{"compound": "ferroelectric NbLiO3", "system": "Pd_i", "method": "HSE06", "remark": "a lower state may be missing; a charge may not be stable; the guest may have taken a host atom's site; this method missed its lab check on levels", "ZPL position for electron capture by a center of charge +3 [eV]": 2.73, "Franck–Condon relaxation energy on electron trapping by the +3 charge state [eV]": 1.39, "⟨ħω⟩ (e⁻ capture, initial q = +3) [meV]": 69, "lower-bound Huang-Rhys factor for capture of an electron by the defect with charge +3": 20.2, "classical CC-diagram barrier to nonradiative electron trapping by a defect of charge +3 [eV]": 0.32, "emission peak energy for radiative electron capture in charge state +3 [eV]": 1.34}